According to GGA-PBEsol, ZrTa4C5 [C2/m, No. 12] (+2.4% biaxial strain parallel to (001)) has a density of states within about 0.2 eV of the Fermi level of 0.302 states/eV per atom, an energy relative to the unstrained cell of 27.25 meV/atom and a mean in-plane stress, positive in tension of 15.39 GPa.
According to GGA-PBEsol, Ca2Pb3Sn3 [P-4m2] (+1.5% biaxial strain in the (001) plane) (remark: doubtful) has a density of states within about 0.2 eV of the Fermi level of 0.440 states/eV per atom.
At the GGA-PBEsol level, MgGd2Ge2 [P4/mbm, No. 127] (+1% biaxial strain parallel to (100)) shows a density of states within about 0.2 eV of the Fermi level of 0.346 states/eV per atom, a spin polarisation near the Fermi level of -5.63 %, a largest spin moment on one atom of 6.822 μB, an energy relative to the unstrained cell of 1.844 meV/atom and a mean in-plane stress, positive in tension of 1.401 GPa.
At the rev-vdW-DF2 level, WReS2Te2 [P-6m2, No. 187] shows a density of states within about 0.2 eV of the Fermi level of 0.435 states/eV per atom.